[RPBE on r2SCAN+rVV10 geometries] polar Pca2_1 Hf0.5Zr0.5O2(001) slab between the Ti faces of two TiN(111) electrodes shorted together, 8 cation planes thick, ordered alloy, rock-salt TiN strained to fit the film, abrupt single-domain model, polarization counted from cubic fluorite, polarized from bottom to top, with one added H atom in the top electrode, one per 79 Å², neutral cell (remark: not checked against measurements; the film became distorted at an interface): uncorrected formation energy of the extra H referenced to H2 at 0 K = 2.17 eV